Computed values

trigonal Nb4Ba5O15 (P-3m1, trigonal) was studied in DFT-HSE06 (remark: of the electrons alone, at long wavelengths), where its refractive index (RI) equals 2.09 and its linear birefringence equals 0.121.

Within B3LYP, B1 rubidium fluoride (remark: of the electrons alone, at long wavelengths) is found to have a refractive index (RI) of 1.40 and a linear birefringence of 0.000. Measurements on it find a refractive index of 1.346 (at 10000 nm).

Within r2SCAN0, α-beryllium oxide (remark: of the electrons alone, at long wavelengths) is found to have a refractive index (RI) of 1.69 and a linear birefringence of 0.0147. Experiment gives it a refractive index of 1.72 (hexagonal, at 589 nm) and a size of the birefringence of 0.015 (bromellite, at 589 nm).

Within RPBE, NaCl (sodium chloride) (remark: of the electrons alone, at long wavelengths) is found to have a refractive index (RI) of 1.54 and a linear birefringence of 0.000. Experiment gives NaCl (Fm-3m) a refractive index of 1.54 (visible).

Within DFT-r2SCAN, tetragonal potassium azide (geometry optimized at the r²SCAN-D4 level) (remark: of the electrons alone, at long wavelengths) is found to have a refractive index (RI) of 1.58 and a linear birefringence of 0.224. In the lab, KN3 (I4/mcm) shows a size of the birefringence of 0.14 (at 589 nm, approximate value).

Within BLYP, orthorhombic Be2BO4H (Pbca, orthorhombic) (remark: of the electrons alone, at long wavelengths) is found to have a refractive index (RI) of 1.60 and a linear birefringence of 0.0805. Experiment gives it a refractive index of 1.59 (hambergite, at 589 nm, mean refractive index) and a size of the birefringence of 0.072 (hambergite, single crystal, at 589 nm).

Within PBE0, alpha-SnSe (Pnma) (remark: of the electrons alone, at long wavelengths) is found to have a refractive index (RI) of 3.56 and a linear birefringence of 0.212. In the lab, it shows a refractive index of 3.8 (at 589 nm).

malayaite (SnCaSiO5) was studied in revPBE (remark: of the electrons alone, at long wavelengths), where its refractive index (RI) equals 1.86 and its linear birefringence equals 0.0523. In experiments on it, the refractive index is 1.784 (malayaite, at 589 nm, single value given for biaxial mineral).

CaF2 (Fm-3m) was studied in B3LYP (remark: of the electrons alone, at long wavelengths), where its refractive index (RI) equals 1.45 and its linear birefringence equals 0.000. Experiment gives it a refractive index of 1.4 (average value). Experiment gives CaF2 (Fm-3m) a size of the birefringence of 0.0025 (evaporated film, from columnar microstructure, optic axis normal to film).

stibnite antimony sulfide (Pnma, orthorhombic) was studied in DFT-r2SCAN (remark: of the electrons alone, at long wavelengths), where its refractive index (RI) equals 3.15 and its linear birefringence equals 0.949. When Sb2S3 (Pnma) is measured, the refractive index is 4.49 (stibnite, single crystal, at 589 nm, smaller of two measured principal indices) and the size of the birefringence is 0.75 (stibnite, single crystal, at 589 nm, difference of two measured principal indices).

8H hexagonal perovskite Ta3Ba4LiO12 was studied in DFT (LDA) (remark: of the electrons alone, at long wavelengths), where its refractive index (RI) equals 2.19 and its linear birefringence equals 0.0631.

Within r2SCAN+U+rVV10 with independent particles and G0W0's gap, CdCl2-type ferrous chloride (geometry from r2SCAN+U with rVV10 dispersion) (remark: at long wavelengths) is found to have a refractive index (RI) of 1.97 and a linear birefringence of 0.0979. As measured, it has a refractive index of 1.567 (lawrencite, at 589 nm, hexagonal crystal).